{"compound": "SiHCl2(a) → SiHCl(a) + Cl(a) on the Rh(211) facet", "method": "RPBE//rev-vdW-DF2", "E_a from the adsorbed reactant [eV]": 0.01}
{"compound": "the aqueous half-reaction [Fe(C2H6O7P2)(H2O)5]⁺ + e⁻ ⇌ [Fe(C2H6O7P2)(H2O)4] + H2O", "system": "ligand, in any protonation state: 1-hydroxyethane-1,1-diphosphonate", "method": "ωB97M-V/SMD//B3LYP-D4 with 12 explicit outer waters", "remark": "the method's mean absolute error on like measurements is 0.19 V", "standard reduction potential E° versus the standard hydrogen electrode [V]": 0.96}
{"compound": "isolated system of one neutral antimony atom and one neutral lutetium atom", "system": "lowest electronic state found, head-on collision, by centre-of-mass energy", "method": "scalar-relativistic r2SCAN", "remark": "not checked against measurements", "apsis of the collision at 1 eV [Å]": 2.076, "apsis of the collision at 3 eV [Å]": 1.981, "apsis of the collision at 10 eV [Å]": 1.785, "apsis of the collision at 30 eV [Å]": 1.537, "apsis of the collision at 100 eV [Å]": 1.243, "apsis of the collision at 300 eV [Å]": 0.980}
{"compound": "dried amorphous SiO2, with strained, exposed Si and 1.4 free OH per nm²", "system": "surface Si atom (bonded to 3 O, and to C of the adsorbate; 1.2 Å below the adsorbate-free surface's top heavy atom) beside reacted C2H4 (inserted into a surface Si-O bond), coverage 0.69 per nm²", "method": "r2SCAN ΔSCF on r2SCAN+rVV10 geometries", "remark": "its lab check passed, but had no case like this; one small patch, and a learned potential made the glass; the surface is metastable, as it has a lower form; other products may be lower", "Si 2p3/2 core-level binding energy (CLBE, from the surface's pre-adsorption vacuum level, aligned to one measured peak) [eV]": 108.42, "ΔE_B(Si 2p3/2) relative to the substrate line [eV]": -0.39, "initial-state contribution to the Si 2p3/2 core-level shift relative to the substrate peak [eV]": -0.29, "final-state component of the Si 2p3/2 CLS (referenced to the substrate line) [eV]": -0.10}
{"compound": "one ruthenium atom incorporated on the titanium sublattice of Al3Ti at 4.0 Å below the aluminum-terminated (110) face", "method": "RPBE on rescaled rev-vdW-DF2 geometries", "remark": "the same calculation in rev-vdW-DF2 missed its lab check on pure metals", "E_f(Ru_Ti) with respect to solid Ru and Ti [eV]": -0.17}
{"compound": "N dangling bond (back-bonded to two Si) near the nitrided SiO2/Si(001) interface", "system": "1.9 Å into the amorphous SiO2 from interface 2, total charge 0, reaction: N-H → bare N + H in a nearby bond", "method": "r²SCAN", "remark": "one path at one site in one model; not checked against measurements", "E_a (forward) [eV]": 3.54, "activation energy for the reverse reaction, E_a,r [eV]": 0.71, "energy difference between final and initial states, E_f − E_i [eV]": 2.83}
{"compound": "aqueous-phase silicon–oxygen bond scission by HF in silicon oxynitride modeled as the Si(NH2)3-OSiH3 cluster", "system": "3 further explicit waters, etchant at 1 mol/L, an alternative to the lowest path found, associative path", "method": "r2SCAN-D4/SMD//B3LYP-D4", "remark": "this method missed its lab check", "Δ‡G at 25 °C (greatest increase from the reactants or any preceding local minimum) [kJ/mol]": 80.1}
{"compound": "N2H4 on Mo(321)", "method": "detailed balance with unit sticking on r2SCAN+rVV10//rev-vdW-DF2", "remark": "the same calculation in rev-vdW-DF2 missed its lab check on binding energies", "log10 k_des (s⁻¹) at 200 °C": -4.2, "log10 k_des (s⁻¹) at 300 °C": -0.6, "log10 k_des (s⁻¹) at 400 °C": 1.9}
{"compound": "a-SiN:H with 20 at.% H (Si44N62H26 model)", "system": "reaction Si-H + H2O → Si-OH + H2 of one molecule with one Si-H bond, lowest found in a search over such bonds", "method": "rev-vdW-DF2 on r2SCAN+rVV10 geometries", "remark": "barely checked against measurements; the glass is a bond-switching model; probably about 0.2 eV too low, to judge by coupled cluster on molecules", "transition-state energy relative to the gas-phase molecule and pristine glass [eV]": 0.70}
{"compound": "interstitial O at the asymmetric 61.9° grain boundary (1 -5 5)/(-7 -1 1) (Σ17) in fluorite CoSi2", "system": "site ranked 55 of 77 from the most stable by a learned potential, 0.99 solute atoms per nm²", "method": "r²SCAN", "remark": "not checked against measurements; may depend on the cell's size", "segregation energy E_seg referenced to the lowest-energy site in bulk CoSi2 (negative = favorable) [eV]": 0.31}
{"compound": "gas-phase reaction InI3 → InI2 + I", "method": "a collision-limit estimate on PBE0-D3(BJ)", "remark": "not checked against measurements", "upper limit of log10 k∞ (k∞ in s⁻¹) at 200 °C": -9.5, "upper limit of log10 k∞ (k∞ in s⁻¹) at 300 °C": -4.8, "upper limit of log10 k∞ (k∞ in s⁻¹) at 400 °C": -1.5}
{"compound": "4H-carborundum", "system": "pair made of a carbon self-interstitial and an oxygen interstitial defect, 4H polytype, charge -1, spin 1/2, about Cs symmetry, nucleus: Si with 4 C at 1.83 to 1.89 Å, 2.61 Å from the atom with the most spin, mean of 2 alike", "method": "PBEsol on HSE06 geometries", "atomic spin population (Voronoi partitioning) [electrons]": 0.039}
{"compound": "clean AlAs(110)", "system": "gain peak (mostly the umbrella of CH3 bonded to C; the higher in wavenumber of 2 such) in the infrared difference spectrum (after less before, reacting groups only, field normal to the surface, 20 cm-1 line width) of the step AsH2C(CH3)3(g) → AsHC(CH3)3* + H* (at two bonded surface atoms (bare Al and bare As)), 1.4 nm² cell", "method": "r2SCAN+rVV10", "remark": "the product may have lower forms", "harmonic vibrational wavenumber ν̃ [cm^-1]": 1406}
{"compound": "fluorinated silica glass (SiOF) at 7 at.% F (simulated as Si36F8O68)", "system": "reaction Si-O + NH3 → Si-NH2 + H-O of one molecule with one Si-O bond, at one 1.61 Å bond picked for a low transition state, with the attacked Si bonded to 1 F and 3 O, and the leaving O to 2 Si at an angle of 135° to the bond, at the transition state", "method": "r2SCAN+rVV10", "remark": "the glass is a bond-switching model", "imag. freq. (rest of host fixed) [cm^-1]": 235, "Si–O distance for the scissile bond (attacked to departing atom) [Å]": 2.50, "Si(attacked)–N(molecule) distance [Å]": 1.80, "separation between the incoming molecule's N and the transferred H [Å]": 1.13, "O(leaving)–H(transferred) distance [Å]": 1.44}
{"compound": "reaction Al(CH3)3* → Al(CH3)2* + CH3* on Al-terminated θ-CuAl2(001) precovered with 1.6 hfac per nm²", "system": "1.83 nm² cell, hfac: hexafluoroacetylacetonate", "method": "RPBE//rev-vdW-DF2", "remark": "the barrier may be far too high, as the path may not begin at the reactant's lowest pose; the surface itself rearranges; the layer rearranges into a higher form than its reference, and a lower one may exist", "transition-state energy relative to the gas-phase reactant [eV]": 0.63}
{"compound": "P42/nmc tetragonal HfO2 containing 6.25% titanium on the metal sites", "system": "stress-free, one quasi-random Hf30Ti2O64 cell", "method": "r2SCAN+rVV10", "remark": "this method missed its lab check; the tetragonal cell is distorted, and is tetragonal only on average; the cell is held, and may deform if free", "⟨ε^S⟩, static relative permittivity": 48.7, "lowest principal clamped static permittivity ε^S": 18.8, "middle eigenvalue of the static dielectric tensor at fixed strain": 58.0, "largest principal static relative permittivity ε^S": 69.4}